Simulation summary

DFT-PBEsol run on InSc2N3 [P3m1], O substituting for N (next to 4 Sc), 16.7% O (remark: doubtful: the moment doesn't fit the electron count, so bands are partly filled on this k-mesh) finished: total spin moment per cell = 0.766 μ_B, largest on-site spin moment = 0.231 μ_B
DFT-PBEsol run on wurtzite CdS, Bi incorporated on the S sublattice, 1 out of 18 (remark: doubtful: the moment doesn't fit the electron count, so bands are partly filled on this k-mesh) finished: total spin moment per cell = 0.896 μ_B, largest on-site spin moment = 0.237 μ_B